DFT results

GGA-PBEsol run on Co [Fm-3m], In solute atom at the (111) surface, surface: vicinal (332) (unreconstructed), step: B (close-packed, triangular microfacet), terrace width: 11.3 Å, line density: 1 In/7.3 Å of step, site: substitutional In_Co in the step edge (remark: converged only to about 0.04 eV) finished: ΔΦ relative to the clean surface = -0.04 eV
GGA-PBEsol run on Rh [Fm-3m], Mn solute atom at the (111) surface, surface: vicinal (332) (unreconstructed), step: B (close-packed, triangular microfacet), terrace width: 12.3 Å, line density: 1 Mn/8.0 Å of step, site: substitutional Mn_Rh in the step edge (remark: converged only to about 0.04 eV) finished: ΔΦ relative to the clean surface = 0.01 eV
GGA-PBEsol run on W [Im-3m], Mn solute atom at the (110) surface, surface: vicinal (5 4 -1), unreconstructed, step direction: [1-11], terrace width: 11.6 Å, coverage: 1 Mn per 8.2 Å of step, site: step-attached adatom (remark: converged only to about 0.04 eV) finished: ΔΦ relative to the clean surface = -0.12 eV
GGA-PBEsol run on Pt [Fm-3m], solute Fe on the (111) surface, unreconstructed, with the B step (close-packed, with a triangular microfacet), on the vicinal (332) surface with terraces 12.8 Å wide, one Fe per 8.3 Å of step, with Fe in place of a step-edge Pt atom (remark: converged only to about 0.04 eV) finished: ΔΦ relative to the clean surface = -0.01 eV